Calculated properties

Task: estimate the r²SCAN+rVV10 result for monoclinic RbTlZrS3 in P21/m, No. 11.
Answer: formation energy per atom -1.46 eV per atom